When a vacancy on the Si sublattice in calcium monosilicide (Cmcm, no. 63) is calculated with GGA-PBEsol (remark: the same calculation in r2SCAN missed its lab check on diffusion in compounds; a lower path may exist), the migration barrier along the a axis is 3.50 eV, the sum of defect formation energy and migration barrier along a, stoichiometric crystal at 300 °C is 5.08 eV, the migration barrier along b is 3.50 eV and the total diffusion barrier along the b axis including defect formation, at stoichiometry and 300 °C is 5.08 eV.
We ran HSE06 on r2SCAN geometries on W(i) migration in ditantalum nitride (P-31m, no. 162) (remark: not checked against measurements; a lower, disordered structure isn't counted; a hybrid on so coarse a k-mesh is unreliable in a metal) and found that its migration barrier within the (001) plane is 1.14 eV.
When B(i) migration in fcc aluminum (path: the lowest for long-range travel) is calculated with GGA-PBEsol, the migration energy is 0.88 eV.
We ran r²SCAN on V_Si on the Si–Zr-terminated C49 ZrSi2(001) surface (bulk-terminated surface) (remark: this method missed its lab check on pure metals' adatoms; this ideal face wouldn't be stable in equilibrium) and found that its activation energy for migration along [100] is 0.98 eV, its activation energy Q for [100] diffusion, formation plus migration, at exact stoichiometry and 300 °C is 1.87 eV and its migration barrier along [100] relative to the lowest metastable state on the path is 0.59 eV.
We ran HSE06 on r2SCAN geometries on Cu(i) migration in TaTiN2 (I4_1/amd, no. 141) (ordered alloy) (remark: not checked against measurements; a hybrid on so coarse a k-mesh is unreliable in a metal) and found that its diffusion barrier along [100] is 0.93 eV.
We ran r²SCAN on diffusion of the Ti vacancy along the metastable form of the coincidence interface of C54 TiSi2(001) with N-terminated wurtzite AlN(000-1) (coincidence cell of 4:9 surface cells, in-plane misorientation 0.1°, AlN slab strained by 2.5% and 1.9%, a axis shortest and c axis longest) (remark: this method missed its lab check; an idealized interface; the clean interface may be only metastable) and found that its migration energy barrier in the [110] direction is 2.53 eV, its migration barrier in the plane, perpendicular to [110] is 2.53 eV, its excess migration barrier over bulk for the easiest direction is -1.31 eV and its migration barrier in the easiest direction minus the bulk's, plus the segregation energy is -3.85 eV.
When the Si adatom on Si-terminated W5Si3-type W5Si3(110) (bulk-terminated surface) is calculated with GGA-PBEsol (remark: the same calculation in r2SCAN missed its lab check on pure metals' adatoms; another, rearranged cut of this plane is lower), the activation energy for migration along [001] is 0.38 eV, the activation energy Q for [001] diffusion, formation plus migration, at exact stoichiometry and 300 °C is 1.42 eV, the migration barrier along [001] relative to the lowest metastable state on the path is 0.38 eV, the migration energy barrier transverse to [001] is 1.08 eV and the diffusion activation energy Q = E_f + E_m across [001], stoichiometric crystal at 300 °C is 2.12 eV.
We ran GGA-PBEsol on the Cu self-interstitial in AlCu (C2/m, no. 12) (cell_angle_beta 125) (remark: the same calculation in r2SCAN missed its lab check on diffusion in compounds) and found that its migration barrier along b is 1.34 eV and its total diffusion barrier along the b axis including defect formation, at stoichiometry and 300 °C is 1.88 eV.
When vacancy-assisted Ag migration in nickel monosilicide (Pnma, no. 62) (Si sublattice, paired with V_Si, lattice parameters b < a < c) is calculated with r²SCAN (remark: not checked against measurements; an upper bound; activation energies built on it missed their lab check), the diffusion barrier along [010] is 1.36 eV, the upper limit on the migration energy for diffusion in all three dimensions is 1.61 eV and the highest transition-state energy among the impurity hops, referenced to the ground-state impurity–vacancy complex is 0.32 eV.
We ran r²SCAN on H(i) migration in diamond (carbon) (path: the lowest for long-range travel, charge -1) and found that its migration energy is 2.46 eV.
When Al(i) migration in molybdenum mononitride (Pnma, no. 62) (lattice constants b < c < a) is calculated with optB86b-vdW on r2SCAN geometries (remark: not checked against measurements; the perfect host can distort, which makes this less sure), the diffusion barrier along [010] is 2.35 eV, the barrier to long-range 3D migration is 2.58 eV and the formation energy of the highest transition state for Al migration, referenced to bulk Al is 8.60 eV.
When diffusion of the O vacancy in bulk corundum Al2O3 (charge state +2) is calculated with GGA-PBEsol (remark: not checked against measurements; no finite-size charge correction), the E_m is 1.85 eV.
We ran r²SCAN on In(i) migration in beta-silicon nitride (path: the lowest for long-range travel along one line, charge +1) (remark: not checked against measurements) and found that its migration energy is 0.05 eV, its migration volume (positive if pressure raises the barrier) is 0.0 Å^3, its slope of migration energy vs. tensile biaxial strain in the (001) plane is -5 meV/% and its strain sensitivity of the diffusion (migration) barrier, ∂E_m/∂ε, uniaxial stress along [100], tension positive is -2 meV/%.
We ran r²SCAN on Zr(i) migration in c-boron nitride (path: the lowest for long-range travel, charge +2) (remark: not checked against measurements) and found that its migration energy is 3.73 eV, its migration volume (positive if pressure raises the barrier) is -1.5 Å^3, its biaxial strain sensitivity of the activation energy for migration, (001) plane, tension positive, signed minimum over orientations is -62 meV/%, its dE_m/dε for in-plane biaxial strain, (001) plane (ε > 0 in tension, max. over orientations) is 148 meV/%, its smallest signed change in migration barrier per unit tensile strain over all orientations, uniaxial stress along [110] is -129 meV/% and its highest change in migration barrier per unit tensile strain over all orientations, uniaxial stress along [110] is 112 meV/%.
We ran HSE on Ti migration by the vacancy mechanism in rutile GeO2 (P42/mnm) (path: the lowest for long-range travel along one line, on Ge's site, paired with a vacancy of Ge, charge -4) (remark: not checked against measurements) and found that its migration energy is 3.60 eV.
We ran r²SCAN on Ge migration by the interstitial mechanism in Ti2N (P42/mnm) (remark: not checked against measurements; a lower, disordered structure isn't counted) and found that its diffusion barrier along [001] is 0.24 eV, its barrier to long-range 3D migration is 2.72 eV, its formation energy of the highest transition state for Ge migration, referenced to bulk Ge is 3.81 eV, its energy of the true interstitial relative to the lowest-energy configuration, in which it occupies a host site is 0.02 eV and its diffusion barrier between interstitial sites, excluding paths that rest on a host atom's site is 0.22 eV.
We ran GGA-PBEsol on Li(i) migration in hexagonal gallium nitride (path: the lowest for long-range travel along one line, charge +1) (remark: not checked against measurements) and found that its migration energy is 1.12 eV, its migration volume (positive if pressure raises the barrier) is 1.6 Å^3, its slope of migration energy vs. tensile biaxial strain in the (001) plane is -88 meV/% and its strain sensitivity of the diffusion (migration) barrier, ∂E_m/∂ε, uniaxial stress along [100], tension positive is -30 meV/%.
We ran r²SCAN on the Pd self-interstitial in AlPd (P2_13, no. 198) (remark: this method missed its lab check on diffusion in compounds) and found that its migration energy is 0.69 eV and its sum of defect formation energy and migration barrier, stoichiometric crystal at 300 °C is 4.11 eV.
When C(i) migration in ordered Hf0.5Zr0.5O2 (Pc, no. 7) (an ordered alloy, path: the lowest for long-range travel along one line, charge -2) is calculated with HSE (remark: not checked against measurements), the migration energy is 1.44 eV.
We ran HSE on Na migration by the interstitial mechanism in bixbyite In2O3 (Ia-3) (path: the lowest for long-range travel, charge +1) (remark: not checked against measurements) and found that its migration energy is 1.18 eV.
When diffusion of the Co vacancy along the coincidence interface of Si-terminated CoSi2(111) with bcc Ta(110) (domain matching at 5:8 surface unit cells, 24.7° twist, Ta carrying strains of 0.5% and -1.5%) is calculated with GGA-PBEsol (remark: the same calculation in r2SCAN missed its lab check; an idealized interface), the migration energy barrier in the [-101] direction is 2.72 eV, the migration energy barrier in the [1-21] direction is 2.72 eV, the excess migration barrier over bulk for the easiest direction is 0.16 eV and the migration barrier in the easiest direction minus the bulk's, plus the segregation energy is -0.94 eV.
We ran r²SCAN on an adsorbed Al atom on Al-terminated NiAl(111) (CsCl structure) (ideal surface with the energetically preferred termination) (remark: this method missed its lab check on pure metals' adatoms; this ideal face wouldn't be stable in equilibrium) and found that its migration energy is 0.77 eV and its activation energy Q for diffusion, formation plus migration, at exact stoichiometry and 300 °C is 1.21 eV.
We ran GGA-PBEsol on H(i) migration in 3C-gallium phosphide (path: the lowest for long-range travel, charge -1) (remark: not checked against measurements) and found that its migration energy is 0.77 eV, its migration volume (positive if pressure raises the barrier) is 0.4 Å^3, its slope of migration energy vs. tensile biaxial strain in the (001) plane is -2 meV/%, its smallest signed change in migration barrier per unit tensile strain over all orientations, uniaxial stress along [110] is -29 meV/% and its highest change in migration barrier per unit tensile strain over all orientations, uniaxial stress along [110] is 27 meV/%.
When Mg(i) migration in 3C-silicon carbide (F-43m, no. 216) (path: the lowest for long-range travel, charge +2) is calculated with GGA-PBEsol (remark: not checked against measurements), the migration energy is 2.44 eV, the migration volume (positive if pressure raises the barrier) is 1.5 Å^3, the slope of migration energy vs. tensile biaxial strain in the (001) plane is -27 meV/%, the smallest signed change in migration barrier per unit tensile strain over all orientations, uniaxial stress along [110] is -75 meV/% and the highest change in migration barrier per unit tensile strain over all orientations, uniaxial stress along [110] is 46 meV/%.